Computed values

formula; symmetry; case; method; remark; result
3C-silicon carbide; F-43m; pair made of a boron atom occupying a silicon lattice site and a boron atom occupying a carbon lattice site, 3C polytype, charge -1, spin 1/2, about C3v symmetry, nucleus: B with 3 Si at 1.93 Å and 1 B at 2.06 Å, part of the defect and with the most spin; HSE; in a test radical the isotropic part was over 25% off the all-electron value; "isotropic hyperfine parameter a for ¹¹B 53.6 MHz; A_dip(¹¹B) (A∥ = A_iso + 2A_dip) 25.2 MHz"
reaction H2O* → OH* + H* on Si-terminated IrSi(011) (axes b < a < c) precovered with 5.1 OH per nm²; -; cell cross-section 1.57 nm^2; harmonic transition-state theory on optB88-vdW//rev-vdW-DF2; the same calculation in rev-vdW-DF2 missed its lab check on clean surfaces' barriers; "200 °C forward rate constant, log10(k/s⁻¹) 3.0; 300 °C forward rate constant, log10(k/s⁻¹) 4.7; 400 °C forward rate constant, log10(k/s⁻¹) 5.9; log10 of the unblocked reaction probability per gas-surface encounter at 300 °C (no blocking by the layer) -5.6"
wurtzite ZnO; P63mc; Na on Zn's site next to interstitial Li, in its lowest form at each charge; DD-r²SCAN; not checked against measurements; "algebraically smallest eigenvalue of P_ij, the elastic dipole tensor, in the 0 charge state (positive if the crystal expands) 8.4 eV; median of the three elastic dipole tensor eigenvalues for the defect with charge 0 (positive when the crystal tends to expand) 8.6 eV; highest principal component of the elastic dipole tensor, P_max (charge state 0, positive for expansion of the host) 8.7 eV"
amorphous form of AlOF; -; ligand transfer F* + AlCl(CH3)2 → Cl* + AlF(CH3)2, which hands Cl to a top Al atom (originally bonded to 4 F and 2 O), 1.39 nm^2 surface supercell; HSE06-D3(BJ)//r²SCAN+rVV10; "not checked against measurements; one site of one small amorphous model; the starting site has a lower form"; "energy of the most stable bound state found, relative to the separated reactants -2.17 eV; reaction energy from the most strongly bound state found to the separated products 2.35 eV"
polar orthorhombic (Pca21) ZrO2 with Lu on 6.25% of the cation sites and compensating vacancies on 1.56% of the O sites; -; (111) film at +2% biaxial strain, one quasi-random Zr30Lu2O63 cell, uniform polarization reversal with the polar and spacer layers swapping roles; GGA-PBEsol; "the same calculation in r2SCAN+rVV10 missed its lab check; real films switch at far lower fields"; "intrinsic switching field from the maximum slope of the energy path, forward 5.1 MV/cm; ideal coercive field from the steepest point of the switching energy profile, backward 3.8 MV/cm"
InP(110) surface, no adsorbates or surface termination groups; -; reaction Ti(NMe2)4 → Ti(NMe2)3* + NMe2* (dissociative adsorption), periodic surface cell, 1.47 nm²; r²SCAN+rVV10; "this method missed its lab check on barriers; a higher saddle may lie on the way; the saddle covers only a later part of the step; the saddle covers only part of the step; the saddle may be that of another motion"; ΔE‡_rev 0.06 eV
elementary step CH3OH* → CH3* + OH* over Ir(211) in the presence of 1.8 preadsorbed CH2CHCH2 species per nm²; -; cell cross-section 1.09 nm^2; rev-vdW-DF2; this method missed its lab check on clean surfaces' barriers; "barrier height from the adsorbed reactant to the transition state 1.45 eV; E_TS − E(separately adsorbed products) 2.54 eV; transition-state energy referenced to the vapour-phase reactant 0.71 eV; transition-state destabilisation relative to the clean surface, both energies referenced to the gas (positive = less stable) 0.15 eV"
β-Si3N4(0001) with NH2 and NH coverages of 6.0 and 6.0 nm⁻²; -; "band of the bend of NH bonded to two Si (the lower in wavenumber of 2 such; 3 modes per cell) at the reacting site before the step N-H* + HfI4 → N-HfI3* + HI, supercell cross-section 1.5 nm²"; GGA-PBEsol; such values missed their lab check in r2SCAN+rVV10; intensity-weighted average harmonic wavenumber 833 cm-1